DFT results

At the r2SCAN+rVV10 level, the band of the bend of CH bonded to two C and Hf (mixed with the C-C stretch of CH bonded to two C and Hf; O-C stretch of CH3 bonded to O; the 2nd highest in wavenumber of 5 such; 6 modes per cell) at the reacting site after the step O-H* + Hf(MeCp)2Me(OMe) → O-Hf(MeCp)2(OMe)* + CH4 on α-cristobalite SiO2(101) with 4.9 single silanols per nm² (1.6 nm² cell) (remark: not checked against measurements; the product may have lower forms) shows an infrared intensity (per cell, field normal to the surface) of 74 km/mol.